Formula	Case	Functional	Remark	C_Q(⁶⁷Zn) [MHz]	EFG asymmetry parameter η
amorphous InGaZnO₄	Zn atom (bonded to 4 O; 2.55 Å from the defect) at an O vacancy holding one H (charge -1; as H on metal; the missing O was bonded to 1 In, 1 Ga and 1 Zn; nearest metals In at 1.6 Å, Ga at 1.7 Å, Zn at 2.5 Å, Zn at 2.7 Å and Ga at 3.7 Å)	r2SCAN	such values missed their lab check; a learned potential made the glass; metals trap two of the electrons, and in HSE06 such forms are almost never as stable as charge +1	34.5	0.83